DFT results

aqueous oxidation of the Si-C bond of Si(OSiH3)(OH)2-CH3 (a cluster model of a low-k organosilicate) by HO2⁻, reactants plus 3 explicit H2O, etchant conc. 1 M, multistep oxidative route by LC-ωPBE-D3(BJ)/SMD//B3LYP-D4 (remark: this method missed its lab check) -> Gibbs energy of the reactant complex relative to the separated reactants (25 °C) -10.4 kJ/mol, Gibbs energy of the first transition state relative to the separated reactants (Si-O forms, 25 °C) 42.2 kJ/mol, Gibbs energy of the intermediate relative to the separated reactants (adduct, 25 °C) 16.1 kJ/mol, Gibbs energy of the second transition state relative to the separated reactants (C-O forms, Si-C breaks, O-O breaks and H transfer, 25 °C) 148.5 kJ/mol, Gibbs energy of the product complex relative to the separated reactants (25 °C) -330.1 kJ/mol
CdS (space group P63mc), wurtzite structure, in tension along [10-10], other stresses relaxed by DFT (r2SCAN) -> lowest phonon frequency (over a small supercell's wavevectors without the translations, negative if imaginary, at 19.4% tensile strain) 1.04 THz
exit-channel complex of the gas-phase protolysis Al(N(CH3)2)3 + N2H4 ⟶ Al(N(CH3)2)2(NH2NH) + HN(CH3)2, singlet spin state by PW6B95-D3(BJ)//ωB97X-D3(BJ) (remark: not checked against measurements) -> enthalpy at 298 K relative to the separated reactants -111.1 kJ/mol
wurtzite GaN, point defect Ag_i, charge +2, spin 1/2, about Cs symmetry, nucleus: N with 4 Ga at 1.94 to 1.95 Å, 2.76 Å from the atom with the most spin by r2SCAN on HSE06 geometries -> quadrupole coupling eQVzz/h of ¹⁴N 0.26 MHz, net spin on the atom (in its Voronoi cell) 0.065 electrons